{"compound": "CaNi4GeP2", "space_group": "P4/mmm", "method": "r²SCAN", "L*": 74, "a*": -2, "CIELAB b*": 8, "C* value in CIELAB color space": 8}
{"compound": "Zr3RhPd2", "space_group": "Cmmm", "method": "r²SCAN", "L*": 76, "a*": 3, "CIELAB b*": 15, "C* value in CIELAB color space": 15}